formula & symmetry & system & theory & remark & result \\
\hline
Mg3Pd & P63cm & - & r2SCAN & - & enthalpy of formation -0.42 eV/atom \\
SnBi$_{8}$Ge$_{7}$Se$_{20}$ & P3m1 & - & r2SCAN+rVV10 & - & density ρ 6.80 g cm⁻³; formation energy with respect to competing phases 39 meV per atom; crystal binding energy relative to isolated atoms 3.28 eV/atom \\
InCu$_{2}$La$_{2}$ & P4/mbm & - & r2SCAN & - & bulk modulus B 61 GPa \\
Ti$_{9}$ScN$_{9}$ & P-1 & - & PBEsol & - & average volume per atom 9.9 Å3/atom \\
CoPrGe & P4/nmm & spin-paired calculation & r2SCAN & - & enthalpy of formation -0.53 eV/atom \\
Zr$_{3}$Sc & P6$_{3}$/mmc & - & r2SCAN & - & density ρ 5.61 g cm⁻³; formation energy with respect to competing phases 7 meV per atom; crystal binding energy relative to isolated atoms 5.27 eV/atom; density of states at the Fermi level 0.70 per eV per atom \\
Ni2HfGe & Cmcm & (112) surface, no spin & r2SCAN & - & workfunction 4.53 eV \\
ordered Cd$_{0.5}$Zn$_{0.5}$Se (110) & I-42d & - & the study of adsorption in HSE06+D4 (starting from r2SCAN+rVV10's structures) & - & HSE06-D4 E$_{ad}$ of O 2.45 eV; HSE06-D4 E$_{ad}$ of S 0.74 eV; oxygen adsorption energy minus sulfur adsorption energy using HSE06 with the D4 dispersion correction 1.72 eV \\
alpha-vanadium pentoxide & Pmmn & - & r2SCAN & - & shear modulus 35 GPa; modulus of elasticity 88 GPa \\
Cu2InBTe4 & I-4 & - & HSE06 & - & calculated min. direct gap 1.67 eV \\
BiLa$_{2}$Te & I4$_{1}$/amd & temperature: 1200 & PET-MAD, by classical dynamics & - & mean linear thermal expansion coefficient from 300 to 1200 K by molecular dynamics with a universal interatomic potential 13.8 ppm/K \\
ZnAu$_{3}$Pd$_{4}$ (110) & P4/mmm & - & r2SCAN & on the Pd2AuZn side of (110), next to Pd & kinetic barrier to dissociation of surface-bound H$_{2}$S with the r2SCAN meta-GGA 0.23 eV; r²SCAN transition state energy for dissociative chemisorption of H$_{2}$S -0.607 eV; r2SCAN dissociative adsorption energy of H$_{2}$S (adjacent fragments) -1.45 eV \\